With r²SCAN+U fit to orders, Monte Carlo, we obtain for MgCo2O3 (magnesium cobalt oxide) (C2/m) (transition: Curie) a Curie temperature from energy mapping of 161 K.
With r²SCAN+U fit to orders, Monte Carlo, we obtain for RbCrCl3 (rubidium chromium chloride) (I4/mcm) (transition: Curie) a Curie temperature from energy mapping of 213 K.